First-principles data

With HSE06 with independent particles, we obtain for Fe2Ti2O7 (space group C2/m, #12) an Abbe number from the HSE06 band structure of 20.4, an electronic contribution to the relative permittivity from HSE06 bands at the independent-particle level of 4.27 and a linear absorption coefficient at a wavelength of 193 nm from HSE06 hybrid-functional bands of 56.73 per μm.

Calculations on Ti2GeO6 (space group P-31m, #162) with HSE06 with independent particles yield an Abbe number from the HSE06 band structure of 19.9, an electronic contribution to the relative permittivity from HSE06 bands at the independent-particle level of 5.12 and a linear absorption coefficient at a wavelength of 193 nm from HSE06 hybrid-functional bands of 66.37 per μm.

Calculations on NaGaO2 (space group Pna21) with HSE06 with independent particles yield an Abbe number from the HSE06 band structure of 38.8, an electronic contribution to the relative permittivity from HSE06 bands at the independent-particle level of 2.67 and a linear absorption coefficient at a wavelength of 193 nm from HSE06 hybrid-functional bands of 18.15 per μm.

Calculations on rhombohedral bismuth iron oxide with HSE06 with independent particles yield an Abbe number from the HSE06 band structure of 15.3, an electronic contribution to the relative permittivity from HSE06 bands at the independent-particle level of 5.73 and a linear absorption coefficient at a wavelength of 193 nm from HSE06 hybrid-functional bands of 87.508 per μm.